Calculated properties

We ran PET-OMat-S (machine-learned potential) on MgScAu₂Si₂ (11-20) (space group P-6m2) (thickness t = 8.4 Å) and found that its surface energy is 1.23 J/m2.

We ran mBEEF on As_Se in kesterite Ag₂ZnGeSe₄ (1/16 substitution) and found that its net spin magnetic moment per cell is 1 Bohr magnetons and its maximum site-projected spin moment is 0.249 Bohr magnetons.